Computed values

Calculations on RuO4 adsorbed on a full inhibitor layer of 2,2,6,6-tetramethyl-3,5-heptanedione (enol) (bound by Hthd → C11H19O2* + ½ H2; 1.9 per nm²), less one molecule per cell, on bare Ru(0001) (1.57 nm² cell) with transition-state theory on optB88-vdW//r2SCAN+rVV10 (remark: not checked against measurements; the adsorbed precursor has a lower state, perhaps behind a barrier; with estimated vibrations) yield a k_B T² d ln k_des/dT for molecular desorption at 250 °C of 4.52 eV, a log10 of the first-order rate constant for molecular desorption in s⁻¹ at 150 °C of -36.1, a log10 of the first-order rate constant for molecular desorption in s⁻¹ at 250 °C of -25.8 and a log10 of the first-order rate constant for molecular desorption in s⁻¹ at 350 °C of -18.8.